Relaxed structures from a DFT study of these cases:
- a Si vacancy with added H near the interface of SiO2 on Si0.75Ge0.25(001) strained to Si
- a Si vacancy near the interface of SiO2 on Si0.75Ge0.25(001) strained to Si

They can include metastable forms and reference structures, such as a clean host or a free molecule. Learned potentials proposed many of the starting structures, and made any amorphous part.

A periodic cell (Ge20H7O69Si112, net moment 1 μB), relaxed in r2SCAN:
208
Lattice="10.8886 0 0 0 10.8886 0 0.5327 0.1803 30.2467" pbc="T T T"
O 2.817 8.211 0.152
O 8.331 2.727 0.252
Si 4.408 4.129 0.635
Si 1.659 7.113 0.593
Si 3.94 9.331 0.631
Si 1.286 1.295 0.711
Si 7.253 1.579 0.76
Si 9.447 3.796 0.842
Si 7.459 7.393 0.768
Si 9.148 9.119 0.753
Si 2.817 5.429 1.845
Si 5.585 8.219 1.947
Si 2.831 0.054 1.973
Si 8.332 5.544 1.98
Si 0.101 8.216 1.969
Si 5.688 2.786 2.054
Si 8.294 10.866 2.097
Si 0.051 2.621 2.181
Si 4.22 1.421 3.329
Si 1.508 4.086 3.322
Si 4.207 6.79 3.26
Si 1.473 9.566 3.345
Si 7.006 4.168 3.399
Si 9.71 6.83 3.393
Si 6.855 9.57 3.413
Si 9.615 1.295 3.522
Si 2.885 2.78 4.719
Ge 5.541 5.465 4.745
Si 2.874 8.186 4.656
Si 8.301 8.216 4.725
Ge 5.515 0.044 4.797
Si 8.318 2.777 4.785
Ge 0.154 5.427 4.771
Ge 0.127 10.836 4.842
Ge 1.524 1.408 6.149
Ge 1.552 6.85 6.146
Si 4.155 9.517 6.139
Ge 6.935 1.44 6.185
Si 4.207 4.099 6.165
Si 9.672 4.077 6.186
Ge 6.95 6.857 6.15
Si 9.609 9.516 6.21
Si 8.31 5.447 7.527
Si 5.545 8.215 7.528
Si 11.002 8.172 7.53
Si 2.85 10.891 7.534
Si 8.298 0.053 7.576
Si 0.137 2.736 7.562
Si 5.562 2.785 7.571
Si 2.899 5.463 7.562
Si 4.191 1.4 8.877
Si 1.539 4.065 8.889
Si 6.971 4.109 8.931
Si 9.656 6.809 8.883
Si 4.238 6.851 8.94
Si 1.471 9.535 8.879
Si 6.903 9.571 8.886
Si 9.642 1.434 8.966
Ge 11.026 5.399 10.243
Si 8.279 8.199 10.194
Si 2.897 2.744 10.294
Ge 5.625 5.468 10.346
Si 2.84 8.216 10.26
Ge 5.526 10.942 10.288
Ge 10.986 10.868 10.298
Si 8.334 2.844 10.382
Ge 1.499 6.808 11.649
Si 9.604 9.447 11.633
Ge 1.513 1.376 11.68
Ge 6.915 1.438 11.722
Si 4.248 4.078 11.711
Si 4.123 9.594 11.662
Si 9.673 4.245 11.814
Ge 7.043 6.89 11.758
Si 11.026 2.752 13.037
Si 10.68 7.82 12.963
Si 5.509 8.259 12.967
Si 8.228 10.791 12.987
Si 2.897 5.437 13.053
Si 2.76 10.836 13.138
Si 5.612 2.844 13.187
Si 8.676 5.937 13.335
Si 9.586 1.311 14.233
Si 1.248 9.226 14.244
Si 1.53 4.078 14.404
Si 4.243 6.894 14.359
Si 6.844 9.495 14.416
Si 4.167 1.419 14.503
Si 7.141 4.291 14.472
Si 8.018 7.679 15.47
Si 10.901 10.735 15.489
Si 8.373 2.659 15.712
Si 2.737 8.119 15.686
Ge 11.047 5.378 15.845
Ge 5.782 5.763 15.826
Si 3.032 2.97 15.932
H 9.278 8.584 15.945
Ge 5.52 10.897 15.883
O 1.1 0.784 16.274
Si 10.109 3.542 17.013
Si 7.26 1.118 17.097
Si 4.234 4.587 17.072
Si 1.821 6.512 17.138
Si 3.898 9.588 17.069
Si 9.498 9.774 17.089
Si 0.838 1.915 17.414
O 2.341 2.542 17.416
O 8.272 10.739 17.52
Ge 6.942 7.221 17.555
O 3.07 5.585 17.681
H 2.994 10.507 17.815
O 5.064 3.909 18.298
O 9.933 8.851 18.338
H 9.704 3.85 18.4
O 6.853 1.938 18.455
O 1.118 7.175 18.458
Si 5.294 8.573 18.608
O 0.337 1.11 18.738
Si 6.352 3.347 19.087
O 7.569 4.429 19.133
O 9.597 6.349 19.197
Si 10.625 7.605 19.157
Si 8.006 5.985 19.38
O 5.868 9.88 19.443
O 4.712 7.548 19.761
Si 10.937 1.215 20.328
O 5.86 3.076 20.588
O 10.998 8.148 20.63
O 9.344 1.169 20.689
O 0.695 2.598 20.823
O 4.617 0.789 21.043
O 7.743 6.301 20.965
Si 5.617 10.416 20.955
O 0.706 10.768 20.982
O 3.269 3.004 21.212
Si 4.547 7.673 21.372
Si 4.713 2.352 21.459
O 7.035 10.905 21.534
O 1.577 4.974 21.612
Si 10.919 9.433 21.61
Si 1.78 3.353 21.749
O 3.022 7.28 21.741
Si 8.587 0.268 21.822
O 4.941 9.195 21.79
O 9.343 9.725 21.871
O 5.508 6.659 22.175
Si 7.005 6.104 22.401
Si 2.315 6.07 22.551
O 6.987 4.547 22.864
O 5.199 2.543 22.993
O 0.781 9.134 22.997
O 8.718 0.999 23.249
O 1.503 2.809 23.243
O 3.461 5.241 23.337
O 7.681 6.968 23.595
O 1.317 6.669 23.665
Si 6.196 3.507 23.834
H 1.942 3.213 23.999
Si 0.646 8.045 24.181
O 9.994 7.748 24.47
Si 8.087 1.217 24.715
O 7.192 2.565 24.686
O 5.334 4.377 24.892
Si 3.91 5.127 24.877
Si 8.561 7.22 24.931
O 7.196 10.8 25.128
O 2.741 4.213 25.539
O 4.034 6.588 25.543
O 1.337 8.603 25.512
O 9.324 1.447 25.731
O 8.712 5.816 25.74
O 7.939 8.365 25.903
O 5.426 8.848 25.94
Si 6.875 9.567 26.143
H 2.8 10.596 26.053
O 0.752 2.705 26.383
Si 4.532 7.676 26.64
Si 2.125 9.439 26.651
Si 2.027 3.583 26.845
Si 10.149 2.247 26.863
O 9.345 3.618 27.21
Si 8.961 5.198 27.219
O 3.236 8.412 27.276
O 3.108 2.635 27.579
O 5.278 4.173 27.648
O 6.92 10.207 27.638
O 5.395 6.852 27.747
O 1.623 4.805 27.811
O 1.078 9.971 27.768
O 10.176 6.042 27.915
O 5.366 1.467 27.968
O 10.339 1.203 28.093
O 7.595 5.377 28.057
Si 4.562 2.84 28.251
Si 6.012 5.466 28.325
Si 6.155 0.256 28.717
Si 0.575 5.556 28.783
Si 11.02 10.788 28.795
O 9.916 9.771 29.419
O 1.376 6.762 29.503
O 5.109 10.216 29.537
H 7.712 7.333 29.58
O 7.226 0.962 29.693
O 4.423 3.136 29.839
O 10.914 4.484 29.85
O 5.756 5.391 29.931
H 2.347 2.436 29.987
O 0.974 0.37 30.087

A periodic cell (Ge20H7O69Si112, charge +1), relaxed in r2SCAN:
208
Lattice="10.8886 0 0 0 10.8886 0 0.5327 0.1803 30.2467" pbc="T T T"
O 8.33 2.696 0.244
O 2.814 8.185 0.152
Si 4.401 4.106 0.624
Si 1.656 7.09 0.586
Si 3.936 9.308 0.617
Si 1.278 1.268 0.701
Si 7.45 7.363 0.742
Si 9.139 9.089 0.731
Si 7.249 1.554 0.751
Si 9.445 3.767 0.823
Si 2.811 5.404 1.837
Si 8.318 5.51 1.949
Si 5.581 8.189 1.926
Si 2.825 0.028 1.957
Si 5.681 2.758 2.04
Si 0.092 8.19 1.955
Si 8.29 10.835 2.081
Si 0.05 2.6 2.169
Si 4.203 6.763 3.243
Si 4.215 1.391 3.309
Si 1.501 4.059 3.308
Si 1.469 9.541 3.327
Si 6.999 4.138 3.382
Si 9.695 6.786 3.359
Si 6.851 9.535 3.391
Si 9.614 1.263 3.501
Si 2.869 8.159 4.634
Si 2.876 2.745 4.694
Ge 0.136 5.393 4.747
Ge 5.531 5.431 4.726
Si 8.295 8.168 4.69
Si 8.31 2.739 4.761
Ge 0.123 10.806 4.824
Ge 5.506 10.894 4.771
Ge 1.519 1.377 6.133
Si 4.19 4.062 6.138
Ge 1.532 6.82 6.106
Ge 6.94 6.823 6.126
Si 4.15 9.486 6.122
Ge 6.927 1.394 6.155
Si 9.66 4.036 6.165
Si 9.611 9.455 6.165
Si 5.543 2.737 7.532
Si 11.019 2.699 7.546
Si 2.861 5.43 7.513
Si 8.296 5.407 7.501
Si 11.007 8.139 7.511
Si 5.539 8.181 7.506
Si 2.848 10.862 7.517
Si 8.289 10.856 7.514
Si 9.65 6.775 8.849
Si 9.626 1.331 8.886
Si 4.181 1.366 8.865
Si 1.518 4.051 8.875
Si 6.942 4.06 8.879
Si 4.198 6.806 8.879
Si 1.483 9.495 8.874
Si 6.906 9.525 8.872
Ge 10.985 5.374 10.236
Si 8.277 8.132 10.18
Si 2.884 2.731 10.267
Si 8.285 2.694 10.252
Ge 5.553 5.416 10.258
Si 2.878 8.206 10.256
Ge 5.525 10.898 10.264
Ge 11.03 10.856 10.29
Si 9.644 4.001 11.638
Ge 1.528 6.732 11.637
Ge 6.945 6.813 11.648
Si 9.531 9.478 11.61
Ge 1.536 1.381 11.698
Ge 6.879 1.404 11.706
Si 4.216 4.062 11.694
Si 4.182 9.556 11.699
Si 0.25 8.31 12.789
Si 8.31 5.375 12.968
Si 5.585 8.22 13.012
Si 8.224 10.829 13.004
Si 11.029 2.733 13.059
Si 2.924 5.432 13.088
Si 2.882 10.92 13.134
Si 5.554 2.803 13.168
H 9.262 6.258 13.691
Si 9.609 1.292 14.261
Si 1.46 4.165 14.424
Si 4.286 6.883 14.39
Si 6.977 9.45 14.444
Si 1.445 9.456 14.375
Si 7.01 4.159 14.506
Si 4.19 1.448 14.56
Si 10.892 10.777 15.623
Si 8.402 2.677 15.714
Si 2.829 8.151 15.726
Ge 11.006 5.571 15.864
Ge 5.803 5.753 15.864
Si 8.391 8.179 15.908
Ge 5.638 10.91 15.912
Si 3.004 3.039 15.983
O 1.057 0.963 16.279
Si 10.083 3.686 17.001
Si 4.228 4.645 17.125
Si 3.993 9.625 17.084
Si 7.334 1.194 17.18
Si 1.821 6.602 17.187
Si 9.451 9.787 17.181
Si 0.805 2.045 17.466
O 2.32 2.65 17.469
Ge 6.973 7.186 17.537
O 3.063 5.659 17.698
O 8.415 10.962 17.7
H 3.067 10.563 17.781
O 5.032 4.009 18.382
H 9.608 3.997 18.359
O 6.804 2.042 18.461
O 1.136 7.268 18.501
O 10.033 9.023 18.506
Si 5.352 8.582 18.636
O 11.196 1.215 18.759
Si 6.331 3.431 19.146
O 7.562 4.494 19.187
O 9.611 6.452 19.22
Si 10.656 7.706 19.239
Si 8.035 6.043 19.428
O 5.931 9.885 19.461
O 4.76 7.551 19.766
Si 10.927 1.257 20.359
O 5.855 3.122 20.638
O 9.339 1.207 20.724
O 11.056 8.152 20.736
O 0.685 2.637 20.86
O 4.645 0.808 21.034
O 7.77 6.348 21.007
Si 5.644 10.434 20.971
O 0.711 10.802 20.983
O 3.263 3 21.242
Si 4.568 7.684 21.382
Si 4.713 2.364 21.491
O 1.592 5.001 21.61
O 7.048 10.921 21.568
O 3.04 7.299 21.726
Si 10.946 9.477 21.662
Si 1.781 3.382 21.779
O 4.953 9.21 21.787
Si 8.6 0.292 21.856
O 9.365 9.755 21.898
O 5.519 6.669 22.188
Si 7.016 6.12 22.434
Si 2.323 6.101 22.548
O 6.995 4.559 22.885
O 5.202 2.546 23.023
O 0.797 9.215 23.064
O 8.724 1.023 23.281
O 1.495 2.854 23.275
O 3.462 5.268 23.343
O 7.677 6.986 23.628
O 1.329 6.717 23.651
Si 6.201 3.519 23.856
H 1.949 3.248 24.028
Si 0.656 8.076 24.204
O 10.004 7.758 24.473
Si 8.079 1.224 24.742
O 7.19 2.578 24.718
O 5.334 4.399 24.903
Si 3.904 5.138 24.883
Si 8.577 7.231 24.951
O 7.186 10.803 25.135
O 2.739 4.207 25.532
O 4.013 6.592 25.565
O 1.338 8.585 25.558
O 9.31 1.434 25.767
O 8.724 5.821 25.752
O 7.961 8.375 25.926
O 5.438 8.831 25.937
Si 6.88 9.563 26.144
H 2.8 10.597 26.054
O 0.748 2.693 26.381
Si 4.536 7.676 26.651
Si 2.138 9.443 26.67
Si 2.023 3.573 26.834
Si 10.149 2.241 26.878
O 9.353 3.616 27.226
Si 8.961 5.194 27.226
O 3.258 8.431 27.302
O 3.102 2.625 27.571
O 6.917 10.194 27.643
O 5.272 4.162 27.651
O 1.618 4.795 27.802
O 5.396 6.845 27.758
O 1.101 9.978 27.796
O 10.167 6.039 27.936
O 5.36 1.456 27.966
O 10.349 1.204 28.117
O 7.591 5.362 28.061
Si 4.554 2.827 28.243
Si 6.009 5.454 28.323
Si 6.144 0.241 28.709
Si 0.573 5.538 28.777
Si 11.013 10.775 28.803
O 9.903 9.745 29.402
O 1.375 6.741 29.503
O 5.096 10.202 29.53
H 7.699 7.312 29.555
O 7.213 0.939 29.695
O 4.406 3.118 29.835
O 10.924 4.458 29.847
H 2.332 2.384 29.949
O 5.752 5.372 29.933
O 0.93 0.333 30.132

A periodic cell (Ge20H7O69Si112, charge +1), relaxed in r2SCAN:
208
Lattice="10.8886 0 0 0 10.8886 0 0.5327 0.1803 30.2467" pbc="T T T"
O 2.869 8.219 0.126
O 8.382 2.739 0.244
Si 4.479 4.128 0.644
Si 1.706 7.128 0.564
Si 3.987 9.343 0.6
Si 1.334 1.313 0.69
Si 7.528 7.392 0.749
Si 9.214 9.116 0.742
Si 7.312 1.589 0.753
Si 9.493 3.805 0.839
Si 2.875 5.44 1.811
Si 2.889 0.067 1.942
Si 5.649 8.231 1.904
Si 8.392 5.55 1.975
Si 0.173 8.229 1.958
Si 5.764 2.795 2.058
Si 8.369 10.877 2.07
Si 0.115 2.639 2.164
Si 4.278 6.8 3.216
Si 4.291 1.423 3.299
Si 1.582 4.097 3.288
Si 1.552 9.581 3.321
Si 7.08 4.175 3.397
Si 9.79 6.828 3.366
Si 6.929 9.577 3.369
Si 9.689 1.301 3.494
Si 2.964 8.201 4.617
Si 2.966 2.794 4.674
Ge 0.247 5.436 4.741
Ge 5.61 5.485 4.712
Si 8.387 8.228 4.67
Ge 5.6 0.051 4.757
Si 8.404 2.781 4.762
Ge 0.211 10.856 4.806
Ge 1.609 1.433 6.101
Si 4.286 4.105 6.122
Si 9.759 4.09 6.146
Ge 1.661 6.852 6.104
Ge 7.034 6.884 6.092
Si 4.248 9.528 6.099
Si 9.713 9.505 6.15
Ge 7.028 1.43 6.15
Si 0.243 2.768 7.516
Si 5.656 2.796 7.51
Si 3.006 5.479 7.531
Si 8.401 5.484 7.457
Si 0.226 8.174 7.474
Si 5.649 8.237 7.483
Si 2.943 10.917 7.469
Si 8.403 10.903 7.513
Si 4.278 1.42 8.808
Si 7.062 4.149 8.835
Si 9.754 6.833 8.823
Si 1.607 9.52 8.812
Si 9.741 1.415 8.857
Si 1.618 4.118 8.857
Si 4.388 6.847 8.903
Si 7.02 9.558 8.859
Ge 5.634 0.075 10.195
Si 3.005 2.798 10.209
Si 8.418 2.83 10.2
Ge 0.192 5.447 10.217
Si 8.381 8.155 10.187
Si 3.023 8.252 10.2
Ge 0.256 10.884 10.194
Ge 5.793 5.489 10.336
Si 9.59 9.594 11.531
Ge 1.683 1.366 11.565
Ge 6.948 1.575 11.563
Si 4.325 4.145 11.643
Ge 1.631 6.829 11.579
Si 4.372 9.557 11.627
Si 9.77 4.092 11.664
Ge 7.285 6.804 11.854
Si 0.384 8.497 12.64
Si 8.252 0.127 12.834
Si 0.283 2.71 12.883
Si 3.019 5.498 13.02
Si 5.751 8.231 13.008
Si 3.073 10.964 12.986
Si 5.67 2.91 13.108
Si 8.742 5.37 13.369
Si 9.645 1.441 14.115
Si 1.585 4.081 14.238
Si 1.596 9.63 14.227
Si 7.015 9.692 14.321
Si 4.308 1.488 14.414
Si 4.355 6.942 14.362
Si 7.071 4.19 14.582
H 9.448 7.61 15.132
Si 10.685 10.633 15.282
Ge 10.782 5.305 15.362
Si 9.009 9.004 15.367
Si 2.754 8.149 15.596
Si 8.308 2.526 15.727
Si 2.958 2.886 15.764
Ge 5.51 10.876 15.824
Ge 5.788 5.817 15.943
O 11.023 0.288 16.794
Si 10.044 3.549 16.85
Si 1.501 6.556 16.821
O 2.1 2.04 16.898
Si 4.026 4.6 17.023
Si 3.857 9.589 17.037
Si 7.106 1.069 17.189
Si 0.57 1.745 17.39
O 2.687 5.528 17.359
Si 8.383 9.141 17.556
H 2.917 10.592 17.601
Ge 6.795 7.305 17.8
O 7.939 10.703 17.854
O 0.756 7.174 18.127
H 9.649 4.087 18.166
O 6.533 2.059 18.344
O 4.739 4.038 18.383
O 9.572 8.789 18.616
Si 5.039 8.536 18.739
O 0.445 1.546 18.974
Si 6.059 3.412 19.102
O 7.315 4.447 19.163
O 9.467 6.207 19.231
Si 10.434 7.514 19.15
Si 7.864 5.955 19.482
O 5.66 9.82 19.56
O 4.309 7.58 19.846
Si 10.863 1.19 20.468
O 5.617 3.044 20.59
O 11.045 7.99 20.569
O 9.247 1.029 20.673
O 0.633 10.644 20.885
O 7.713 6.279 21.066
Si 5.506 10.326 21.097
O 4.536 0.713 21.201
O 0.464 2.435 21.346
O 3.083 2.859 21.346
Si 4.359 7.613 21.474
Si 10.892 9.293 21.536
Si 4.566 2.288 21.555
O 6.971 10.751 21.606
O 9.307 9.558 21.797
Si 8.543 10.99 21.82
O 1.449 4.844 21.867
O 2.871 7.195 21.917
O 4.827 9.104 21.928
Si 1.667 3.227 22.056
O 5.4 6.566 22.121
Si 6.899 6.067 22.452
Si 2.219 5.968 22.74
O 6.928 4.499 22.859
O 0.754 9.01 22.932
O 5.129 2.519 23.052
O 8.754 0.821 23.248
O 3.444 5.176 23.441
O 1.599 2.731 23.584
O 7.507 6.939 23.676
Si 6.188 3.448 23.851
O 1.258 6.594 23.873
Si 0.561 8.019 24.195
H 2.109 3.188 24.262
O 9.883 7.757 24.384
O 7.232 2.491 24.616
Si 8.133 1.149 24.698
Si 8.496 7.192 24.936
O 5.385 4.325 24.951
Si 3.966 5.084 24.957
O 7.229 10.761 25.161
O 1.188 8.664 25.521
O 4.111 6.564 25.57
O 9.371 1.445 25.7
O 2.816 4.176 25.651
O 8.733 5.785 25.718
O 7.918 8.31 25.964
O 5.419 8.872 26.002
H 2.808 10.558 25.968
Si 6.892 9.546 26.183
O 0.774 2.708 26.473
Si 2.096 9.447 26.607
Si 4.529 7.681 26.666
Si 10.151 2.24 26.867
Si 2.061 3.561 26.934
O 9.327 3.602 27.21
Si 8.973 5.187 27.203
O 3.179 8.383 27.225
O 3.131 2.602 27.672
O 5.268 4.203 27.677
O 6.979 10.2 27.67
O 5.375 6.883 27.811
O 1.131 10.036 27.766
O 1.684 4.813 27.87
O 10.201 6.022 27.893
O 5.444 1.495 27.952
O 7.604 5.405 28.032
O 10.3 1.193 28.103
Si 4.609 2.84 28.276
Si 6.027 5.491 28.336
Si 6.203 0.273 28.71
Si 0.599 5.577 28.78
Si 11.042 10.808 28.788
O 9.976 9.75 29.411
O 1.378 6.803 29.498
O 5.128 10.248 29.512
H 7.807 7.316 29.56
O 7.262 0.964 29.711
O 4.516 3.109 29.875
O 10.95 4.513 29.861
H 2.406 2.456 29.977
O 5.824 5.394 29.951
O 0.978 0.411 30.089

A periodic cell (Ge20H7O69Si112, charge +1), relaxed in r2SCAN:
208
Lattice="10.8886 0 0 0 10.8886 0 0.5327 0.1803 30.2467" pbc="T T T"
O 2.803 8.19 0.136
O 8.322 2.7 0.231
Si 4.393 4.113 0.619
Si 1.644 7.094 0.573
Si 3.927 9.31 0.604
Si 1.272 1.274 0.692
Si 7.241 1.56 0.74
Si 7.444 7.368 0.74
Si 9.132 9.097 0.726
Si 9.437 3.771 0.813
Si 2.801 5.41 1.829
Si 2.819 0.032 1.948
Si 8.315 5.516 1.947
Si 0.084 8.195 1.949
Si 5.571 8.195 1.919
Si 5.677 2.768 2.035
Si 8.28 10.843 2.076
Si 0.04 2.604 2.16
Si 4.195 6.771 3.238
Si 4.208 1.399 3.3
Si 1.491 4.065 3.3
Si 1.461 9.547 3.32
Si 6.996 4.146 3.381
Si 9.69 6.796 3.36
Si 6.839 9.542 3.385
Si 9.604 1.273 3.497
Si 2.862 8.168 4.634
Si 2.868 2.752 4.69
Ge 0.132 5.4 4.747
Ge 5.525 5.444 4.723
Si 8.282 8.179 4.692
Si 8.306 2.748 4.766
Ge 0.115 10.815 4.818
Ge 5.497 10.904 4.767
Ge 1.516 1.38 6.13
Si 4.183 4.071 6.131
Ge 1.531 6.828 6.109
Ge 6.929 6.835 6.134
Si 4.139 9.501 6.121
Ge 6.918 1.4 6.153
Si 9.66 4.046 6.17
Si 9.599 9.473 6.165
Si 5.531 2.745 7.524
Si 2.867 5.439 7.524
Si 8.294 5.42 7.507
Si 5.52 8.197 7.518
Si 10.998 8.152 7.501
Si 2.834 10.866 7.533
Si 8.279 10.876 7.529
Si 11.02 2.704 7.553
Si 9.644 6.801 8.845
Si 9.642 1.34 8.903
Si 4.175 1.381 8.867
Si 1.528 4.048 8.879
Si 6.924 4.07 8.868
Si 4.186 6.832 8.902
Si 1.459 9.502 8.878
Si 6.891 9.539 8.88
Ge 10.992 5.396 10.231
Si 8.257 8.138 10.194
Si 2.899 2.745 10.298
Si 8.294 2.739 10.259
Ge 5.589 5.456 10.278
Si 2.808 8.178 10.283
Ge 10.97 10.82 10.318
Ge 5.519 10.924 10.281
Si 9.576 4.134 11.628
Si 4.155 9.542 11.649
Ge 1.492 1.384 11.658
Ge 6.914 1.432 11.711
Si 4.264 4.09 11.711
Ge 7.134 6.675 11.704
Ge 1.463 6.76 11.697
Si 9.559 9.402 11.657
Si 5.596 8.153 12.934
Si 10.968 2.789 13.045
Si 10.72 7.879 13.044
Si 8.226 10.804 12.993
Si 2.898 5.412 13.082
Si 2.828 10.886 13.131
Si 5.73 2.946 13.174
Si 9.575 1.321 14.258
Si 1.303 9.306 14.272
Si 1.532 4.05 14.438
Si 9.243 6.3 14.433
Si 4.264 6.889 14.353
Si 6.821 9.514 14.388
Si 4.262 1.493 14.501
Si 7.337 4.443 14.569
Si 10.944 10.803 15.528
Si 8.025 7.94 15.67
Si 2.776 8.154 15.67
Si 8.433 2.696 15.772
Ge 11.005 5.366 15.845
Si 3.064 2.969 15.933
Ge 5.796 5.803 15.863
Ge 5.549 10.923 15.874
H 9.259 8.841 16.077
O 1.157 0.889 16.235
Si 7.253 1.18 17.12
Si 10.165 3.543 17.102
Si 4.215 4.619 17.078
Si 1.781 6.578 17.09
Si 3.908 9.635 17.059
Si 9.589 9.956 17.247
Si 0.913 1.942 17.458
O 2.425 2.549 17.455
O 2.996 5.6 17.607
Ge 6.903 7.244 17.618
O 8.303 10.858 17.604
H 2.981 10.553 17.773
O 6.776 2.01 18.437
O 5.021 4.015 18.355
O 1.09 7.241 18.411
H 9.742 3.875 18.478
O 9.953 8.959 18.452
Si 5.263 8.619 18.624
O 0.385 1.054 18.725
Si 6.316 3.415 19.108
O 7.559 4.473 19.126
O 9.592 6.41 19.181
Si 10.637 7.655 19.194
Si 8.016 6.016 19.41
O 5.859 9.913 19.446
O 4.665 7.586 19.752
Si 10.974 1.191 20.327
O 5.862 3.113 20.609
O 9.378 1.147 20.672
O 11.048 8.131 20.674
O 0.723 2.594 20.775
O 7.772 6.315 20.991
Si 5.63 10.429 20.973
O 0.745 10.756 20.999
O 4.641 0.807 21.063
O 3.277 3.011 21.206
Si 4.535 7.685 21.374
Si 4.72 2.37 21.477
O 7.065 10.893 21.52
O 1.583 4.978 21.594
Si 10.955 9.429 21.649
Si 1.784 3.357 21.731
Si 8.615 0.261 21.821
O 3.016 7.29 21.752
O 4.954 9.2 21.795
O 9.376 9.721 21.879
O 5.505 6.649 22.132
Si 6.998 6.11 22.414
Si 2.316 6.066 22.55
O 6.99 4.553 22.868
O 5.198 2.557 23.009
O 0.803 9.136 23.041
O 8.728 1.009 23.238
O 1.483 2.802 23.214
O 3.466 5.236 23.328
O 7.638 6.986 23.612
O 1.314 6.652 23.665
Si 6.204 3.515 23.847
H 1.912 3.194 23.982
Si 0.639 8.018 24.2
O 9.979 7.718 24.434
Si 8.088 1.211 24.706
O 7.2 2.565 24.686
O 5.342 4.393 24.898
Si 3.906 5.122 24.873
Si 8.549 7.216 24.934
O 7.194 10.791 25.101
O 2.742 4.192 25.52
O 4.011 6.585 25.539
O 1.299 8.54 25.558
O 9.321 1.425 25.727
O 8.692 5.807 25.734
O 7.957 8.372 25.908
O 5.435 8.827 25.914
H 2.756 10.567 25.999
Si 6.876 9.562 26.124
O 0.743 2.693 26.359
Si 4.532 7.671 26.627
Si 2.112 9.42 26.648
Si 2.016 3.57 26.824
Si 10.145 2.233 26.852
O 9.339 3.604 27.197
Si 8.946 5.182 27.209
O 3.25 8.423 27.272
O 3.087 2.623 27.571
O 5.254 4.163 27.64
O 6.909 10.206 27.616
O 5.392 6.841 27.733
O 1.607 4.798 27.781
O 1.089 9.966 27.778
O 10.155 6.03 27.909
O 5.347 1.457 27.957
O 10.34 1.194 28.088
O 7.581 5.349 28.051
Si 4.542 2.827 28.24
Si 5.998 5.452 28.312
Si 6.137 0.243 28.696
Si 0.561 5.54 28.761
Si 11.008 10.773 28.788
O 9.899 9.75 29.396
O 1.362 6.743 29.487
O 5.094 10.195 29.513
H 7.695 7.312 29.552
O 7.205 0.942 29.682
O 4.403 3.12 29.831
O 10.911 4.46 29.83
O 5.738 5.378 29.92
H 2.329 2.4 29.953
O 0.935 0.344 30.103
